crystal	symmetry	case	method	remark	result
Ir(111) (clean surface)	-	O atom (in Cl3MoO; bonded to Mo, and to Ir of the surface) of reacted MoOCl4 (split into Cl3MoO (on Ir) and Cl (on Ir)), coverage 0.98 per nm²	r2SCAN+rVV10	other products may be lower	O–Mo bond length 1.77 angstrom; O–Ir bond length to the surface 2.05 angstrom; vertical position with respect to the top non-H surface atom prior to adsorption 2.1 angstrom
MoF3 adsorbed on Si-terminated Mo5Si3(110)	-	-	detailed balance with unit sticking on RPBE//rev-vdW-DF2	the same calculation in rev-vdW-DF2 missed its lab check on binding energies	log10 of the desorption rate constant in s⁻¹ at 200 °C -3.1; log10 of the desorption rate constant in s⁻¹ at 300 °C 0.6; log10 of the desorption rate constant in s⁻¹ at 400 °C 3.2
gas-phase reaction HfCl4(C2H4) → HfCl4 + C2H4	-	-	ωB97M(2)//PBE0-D3(BJ)	not checked against measurements	ΔH_diss(298 K) of the bond 18.4 kJ/mol
monoclinic (P21/c) Hf0.5Zr0.5O2 with Ba on 3.12% of the cation sites and compensating vacancies on 1.56% of the O sites	-	clamped to the polar phase's (111) plane at 0% biaxial strain, in its own lowest orientation, one quasi-random Zr16Hf15BaO63 cell	r2SCAN+rVV10	the monoclinic phase is strongly distorted	effective coordination number of O 3.1; mean bond length at O sites 2.126 angstrom
adsorbed SiH2Cl on Si-terminated CoSi2(111)	-	-	RPBE//rev-vdW-DF2	the same calculation in rev-vdW-DF2 missed its lab check	energy of formation from SiH4(g), HCl(g) and H2(g) -1.10 eV
vitreous InGaZnO4	-	reaction In-O + H2O → In-OH + H-O of one molecule with one In-O bond, at one 2.13 Å bond picked for a low transition state, with the attacked In bonded to 5 O, and the leaving O to 1 Ga and 2 In at angles of 94° and 120° to the bond, before the molecule comes	r2SCAN+rVV10	a learned potential made the glass	attacked-In Bader charge 1.90 e; leaving O Bader charge -1.28 e
MoHF⁺ + H + 2e⁻ channel in electron ionization of gaseous MoH2F	-	-	PBE0-D3(BJ)//ωB97X-D3(BJ)	not checked against measurements	thermochemical reaction threshold ΔE(0 K) 11.05 eV
anatase TiO2	I41/amd, tetragonal	Fe incorporated on the Ti sublattice, charge 0, spin 2, about D2d symmetry, nucleus: Fe with 6 O at 1.83 to 1.98 Å, part of the defect and with the most spin	HSE	-	N↑ − N↓ in the atom's Voronoi cell 3.599 electrons; l = 0 projected spin population in the atom's PAW sphere 0.011 electrons; p contribution to the site's PAW-sphere spin magnetisation 0.025 electrons; atomic d spin population ρ_d (PAW sphere) 3.538 electrons
Ir adatom on a free-standing 1T-HfSe2 monolayer with a nearest-neighbour Se divacancy across the layer, one vacancy in the top and one in the bottom face	-	-	RPBE on r2SCAN+rVV10 geometries	not checked against measurements; the empty opening is metastable; leaving the opening costs more	E_b for penetration through the sheet, from the landing site 1.60 eV
gas-phase dissociative electron attachment e⁻ + Si(NMe2)(OMe) → Si(OMe)⁻ + NMe2	-	-	B2GP-PLYP-D3(BJ)//ωB97X-D3(BJ)	not checked against measurements	thermochemical reaction threshold ΔE(0 K) 3.57 eV
aqueous etch step in which HF breaks the Si-N bond of Si(NH2)2-NH in silicon nitride modeled as the ring cluster Si(NH2)2NH(SiH2NH)3	-	3 further explicit waters, etchant at 1 mol/L, associative path	ωB97M-V/C-PCM//B3LYP-D4	this method missed its lab check; in ωB97M-V/SMD it lies below a neighboring minimum, so is no barrier from that side	G(TS2, 2 H transfers) − G(separated reactants) at 25 °C 17.6 kJ/mol; relative Gibbs energy of TS4 (Si-N bond breaking, 25 °C, separated reactants set to zero) 8.5 kJ/mol
wurtzite ZnO	P63mc	N on O's site next to a vacancy of O, charge 0, spin 1/2, about Cs symmetry, nucleus: O with 4 Zn at 1.97 to 1.99 Å, 3.78 Å from the atom with the most spin	r2SCAN on HSE06 geometries	this charge is never the stable one	eQV_zz/h at the ¹⁷O nucleus -0.62 MHz; N↑ − N↓ in the atom's Voronoi cell 0.028 electrons
α-cristobalite SiO2(101) with 4.9 single silanols per nm²	-	reaction O-SiH(NMe2)2* → O-SiH(NMeCH2)* + HNMe2 (hydrogen transfer between ligands; following O-H* + SiH(NMe2)3 → O-SiH(NMe2)2* + HNMe2; the grafted Si is bonded to one O of the surface), 1.63 nm² cell	r2SCAN+rVV10	-	zero-point correction to the activation barrier -0.12 eV
a-Si3N4 with 4.3 NH2/nm² and 4.3 NH/nm²	-	reaction Mo(CO)6 → Mo(CO)5* + CO at a full inhibitor layer of butanoic acid (bound by nPrCOOH + NH2* → C4H7O2* + NH3; 4.3 per nm²), 1.16 nm² cell, gas at 10 Pa	transition-state theory on ωB97M-V//r2SCAN+rVV10	not checked against measurements; its edge-sharing tetrahedra may be unusually reactive; one patch of a glass that a learned potential made; the slab has a lower form; with estimated vibrations	log10(k/s⁻¹) from the adsorbed state at 250 °C -9.9
(0001) face of ruthenium with 25% of its hcp hollows filled by oxygen in a 2×2 superstructure	-	N atom (in C2H6N; bonded to 2 C, and to Ru of the surface) of reacted Sn(NMe2)4 (split into C6H18N3Sn (on Ru) and C2H6N (on Ru)), coverage 0.99 per nm²	PBEsol ΔSCF on r2SCAN+rVV10 geometries	its lab check passed, but had no case like this; other products may be lower	N 1s core-level binding energy (CLBE, Fermi-level reference, aligned to one measured peak) 397.58 eV
zinc-blende BP	-	Si interstitial	HSE	a lower state may be missing; a charge may not be stable; this method missed its lab check	(+2/+1) level relative to the valence band maximum 0.76 eV; (+2/+1) level's depth below the conduction band minimum 1.20 eV; (+1/0) level relative to the valence band maximum 0.77 eV; (+1/0) level's depth below the conduction band minimum 1.19 eV